DFT results

## HfTaSe4 (P2/m), sheet, 2 layers
rev-vdW-DF2 results
cleavage energy Ecl: 0.42 J m-2

## SnSiO4(010) surface (Cmmm), 9.8 Å slab
DFT (PBE) results
ionization potential (IP): 7.00 eV

## Al2PSb (Cm), (010) surface, 8.3 Å film
PET-MAD-S 1.6 (machine-learned potential) results
surface energy γ: 0.72 J m-2

## SnSi3O8 (C2), neutral Si vacancy (V_Si) (site 2 of 2), 24-site supercell, all Δμ = 0 relative to the elemental phases
revPBE+D3 results
remark: doubtful: it includes the strain energy of another functional's geometry
formation enthalpy: 14.83 eV

## Al2AsSb (P1), neutral Sb-on-Al antisite (Sb_Al) (site 4 of 6), 24-site supercell, all Δμ = 0 relative to the elemental phases
DFT-LDA results
remark: doubtful: it includes the strain energy of another functional's geometry
formation enthalpy: 1.88 eV

## D023 HfAl3(100) surface (I4/mmm), 7.9 Å slab
r2SCAN meta-GGA results
WF: 4.36 eV

## Mo3GeSi5 (Cm)
DFT (PBEsol) results
E_f: -0.53 eV per atom

## Ta3NbN4 (Pm), Zr substituting for Ta (site 1 of 3), 8.33% Zr
DFT (PBE) results
N(E) within ~0.4 eV of EF: 0.316 states/eV per atom

## InBP2 (R3m), (11-20) surface, 3.7 Å film
PW91 results
electron affinity (EA): 4.24 eV

## Ga3AlN3P (P3m1), neutral Al vacancy (V_Al), 32-atom supercell
DFT (PBEsol) results
maximum atomic displacement in the host lattice: 0.444 Å

## SnSi11 (P-4m2), Sb-for-Sn substitution (Sb_Sn), substitution level 1/4
r2SCAN meta-GGA results
theoretical width of the largest electronic gap close to EF: 0.530 eV
theoretical highest occupied to lowest unoccupied eigenvalue gap: 0.000 eV

## RbFeMo2O8(10-10) surface (P-3m1), 9.7 Å slab
PBEsol+U results
remark: doubtful
ionization potential (IP): 5.23 eV

## W2GeSi3 (Cm), Ga-for-Ge substitution (Ga_Ge), doped with 16.7% gallium
DFT (PBEsol) results
N(E) within ~0.4 eV of EF: 0.192 states/eV per atom

## SrScSi4(100) surface (I-4m2), 6.3 Å slab
DFT (PBEsol) results
surface energy γ: 0.83 J m-2

## V3Al (Pm-3n), Pb-for-Al substitution (Pb_Al), substitution level 1/8
DFT (PBE) results
cell length a: 4.846 Å
average nearest-neighbor distance at the 12-coordinate dopant site: 2.827 Å
relative change in mean atomic volume: 1.851 %

## Si4GeSn3 (R3m)
DFT (PBEsol) results
N(E) within ~0.4 eV of EF: 0.056 states/eV per atom